The reaction MoO2Cl2 → MoO2Cl* + Cl* at a full inhibitor layer of acetylacetone (enol) (bound by Hacac → C5H7O2* + ½ H2; 2.5 per nm²), less one molecule per cell, on bare Ru(0001) (1.57 nm² cell, gas at 10 Pa) was studied in transition-state theory on rev-vdW-DF2//r2SCAN+rVV10 (remark: not checked against measurements; an upper limit; with estimated vibrations), where its log10 of net reaction events per site per second at 250 °C, disregarding competing reactions equals 4.2, its log10 of net reaction events per site per second at 400 °C, disregarding competing reactions equals 4.2 and its log10 of net reaction events per site per second at 550 °C, disregarding competing reactions equals 3.8.

The point defect Ta_i in In4AsP3 (space group #215) (an ordered alloy) was studied in DD-RSH-CAM (remark: a lower state may be missing; this method missed its lab check on levels), where its ZPL position for hole capture by a center of charge +2 equals 0.67 eV, its relaxation energy for hole capture in charge state +2 equals 0.42 eV, its ⟨ħω⟩ (h⁺ capture, initial q = +2) equals 19 meV, its lower bound on the electron–phonon coupling strength (Huang–Rhys S) for hole capture at defect charge +2 equals 22.0 and its classical NMP hole-capture barrier (initial charge state +2) equals 0.04 eV.

The point defect Pd_Zr in ZrO2 (space group #29) was studied in DD-RSH-CAM, where its Pd–O nearest-neighbour bond length for charge +2 equals 1.91 Å, its Pd dopant offset from the lattice site at q = +2 equals 0.54 Å, its Pd–O nearest-neighbour bond length for charge +1 equals 1.93 Å, its Pd dopant offset from the lattice site at q = +1 equals 0.41 Å, its Pd–O nearest-neighbour bond length for charge 0 equals 1.95 Å and its Pd dopant offset from the lattice site at q = 0 equals 0.35 Å.

the gas-phase reaction TiF(OH)3 → TiF(OH)2 + OH was studied in PBE0-D3(BJ) (remark: not checked against measurements), where its DH_298 (bond dissociation enthalpy) equals 430.0 kJ mol⁻¹ and its molar reaction entropy Δ_rS_m at 298 K and 1 bar equals 164 J/(mol K).

Within transition-state theory on HSE06-D3(BJ)//r2SCAN+rVV10, the reaction H(g) + H* → H2(g) (abstraction by a radical) at a surface C atom at a step's edge on vicinal 4H-SiC(0001) surface with bilayer steps and H termination (2.62 nm² cell) (remark: r2SCAN+rVV10 missed its lab check on barriers) is found to have a log10(rate/s⁻¹) per free site from the gas at 1 Torr, 1100 °C of 4.7, a log10(rate/s⁻¹) per free site from the gas at 1 Torr, 1350 °C of 4.8 and a log10(rate/s⁻¹) per free site from the gas at 1 Torr, 1600 °C of 4.9.

P on Al's site in AlSb (space group F-43m) was studied in HSE06, where its emission FWHM at 300 K for electron capture in charge state +1 equals 0.21 eV.

Within HSE06 on r2SCAN geometries, an O atom (bonded to 3 In and 1 Zn; 3.86 Å from the defect) at an O vacancy holding one H (charge +1; as H on metal; the missing O was bonded to 4 In; nearest metals In at 2.2 Å, In at 2.3 Å, In at 2.5 Å, In at 2.5 Å and Ga at 3.5 Å) in amorphous InGaZnO4 of low density (5.53 g/cm³) (remark: such values missed their lab check; a learned potential made the glass) is found to have a C_Q (e²qQ/h) of ¹⁷O of 0.95 MHz.

Within LDA, non-polar orthorhombic (Pbcn) Hf0.5Zr0.5O2 with Sn on 18.8% of the cation sites (stress-free, one quasi-random Hf13Zr13Sn6O64 cell) (remark: not checked against measurements) is found to have an E − E_Pca2_1 of 67.1 meV per formula unit.

Within a collision-limit estimate on ωB97M(2)//PBE0-D3(BJ), the gas-phase reaction Hf(NMe2)3(OiPr) → Hf(NMe2)2(OiPr) + NMe2 (remark: not checked against measurements) is found to have an upper-bound log10 k(p→∞) at 200 °C, with k in s⁻¹ of -23.4, an upper-bound log10 k(p→∞) at 300 °C, with k in s⁻¹ of -15.8 and an upper-bound log10 k(p→∞) at 400 °C, with k in s⁻¹ of -10.5.

polar orthorhombic (Pca21) ZrO2 with Al on 6.25% of the cation sites, Gd on 6.25% of the cation sites and compensating vacancies on 3.12% of the O sites (stress-free, one quasi-random Zr28Al2Gd2O62 cell) was studied in r2SCAN+rVV10 (remark: a more distorted form of the stress-free polar phase is lower), where its CN_eff(O) equals 3.2 and its d_mean(O), bond length equals 2.120 Å.

the Al–H bond in gas-phase AlH was studied in B2GP-PLYP-D3(BJ)//ωB97X-D3(BJ) (remark: not checked against measurements), where its D_0 equals 2.96 eV.

Within LDA, TiO2:Zr (rutile, 1 Zr_Ti in 8 f.u.) ((110) film clamped to the lattice of MoO2, space group Cm, the ideal rutile cell's axes a ≤ b) (remark: not checked against measurements; for one orientation of the dopants) is found to have an a-axis lattice constant of 4.743 Å, a lattice parameter b of 4.743 Å, a unit-cell dimension c of 2.758 Å, a formula unit volume V_fu of 30.99 Å³ and a maximum lattice angle deviation from 90° of 2.3 deg.

Within transition-state theory on optB88-vdW//r2SCAN+rVV10, the reaction O-H* + RuO4 → O-RuO3(OH)* at a full inhibitor layer of methanesulfonic acid (bound by MeSO3H + OH* → CH3SO3* + H2O; 3.4 per nm²) on amorphous SiO2 with 4.1×10¹⁴ OH/cm² (1.45 nm² cell, gas at 10 Pa) (remark: not checked against measurements; one patch of a glass that a learned potential made; the product can fall back, so it assumes a further step that takes 1 s; the slab has a lower form; with estimated vibrations) is found to have a log10 of net reaction events per site per second at 150 °C, disregarding competing reactions of -28.5, a log10 of net reaction events per site per second at 250 °C, disregarding competing reactions of -25.3 and a log10 of net reaction events per site per second at 350 °C, disregarding competing reactions of -23.2.

the reaction of [Cu(H2O)6]²⁺ with C3H5NO2S²⁻ in water to give [Cu(C3H5NO2S)(H2O)3] and 3 H2O (ligand, in any protonation state: L-cysteinate) was studied in PBE0-D3(BJ)/SMD//B3LYP-D4 with no outer waters (remark: the same calculation in ωB97M-V/SMD missed its lab check; the method's mean absolute error on like measurements is 8.8 log units), where its log10 of the complex formation constant at 25 °C equals 36.8.

The V_O–V_O center in baddeleyite-type HfO2 (charge -1, spin 1/2, on the O site with 4 Hf at a mean 2.20 Å and the O site with 4 Hf at a mean 2.20 Å, about Ci symmetry, nucleus: Hf with 7 O at 2.02 to 2.25 Å, 3.91 Å from the atom with the most spin, mean of 2 alike) was studied in r2SCAN on HSE06 geometries, where its site spin magnetisation (Voronoi-cell integration) equals 0.001 electrons.

The point defect Na_W in WC (space group #187) was studied in r2SCAN (remark: not checked against measurements; may not be converged with the cell's size), where its solution energy of Na relative to bulk Na and bulk W equals 6.42 eV.